Computed values

bare Ir(111), surface Ir atom (bonded to 9 Ir, and to Cl of the adsorbate; level with the adsorbate-free surface's top heavy atom; one of 6 alike) beside the adsorbed product of the step MoO2Cl* → MoO2* + Cl* (earlier: MoO2Cl2 dissociates at its bond to Cl), coverage 0.98 per nm²; PBEsol ΔSCF on r2SCAN+rVV10 geometries (remark: its lab check passed, but had no case like this; the product may have lower forms); Ir 4f7/2 core-level binding energy relative to EF (calibrated against one experimental peak) 60.51 eV; EB(Ir 4f7/2) − EB(substrate Ir 4f7/2) -0.30 eV